Simulation summary

r2SCAN molecular dynamics gives the recoil ejection of SiCl from the surface of p(2×2)-reconstructed Si(100) slab (initially adsorbate-free, tilted dimers) with Cl added at a surface density of 5.1 nm⁻² (individual trajectory after a 9.406 eV surface-normal kick toward the vacuum on SiCl as a whole, linked to the slab by 3 Si–Si bonds, its Si located 1.94 Å below the uppermost atom, 1.18 nm² cell at 0 K) a magnetic moment within the SiCl's atomic spheres (at 9.77 fs) of 0.00 μB, a magnetic moment within the SiCl's atomic spheres (at 20.33 fs) of 0.00 μB, a magnetic moment within the SiCl's atomic spheres (at 34.08 fs) of 0.00 μB, a magnetic moment within the SiCl's atomic spheres (at 48.19 fs) of 0.00 μB, a magnetic moment within the SiCl's atomic spheres (at 69.14 fs) of 0.02 μB and a magnetic moment within the SiCl's atomic spheres (at 91.56 fs) of 0.07 μB.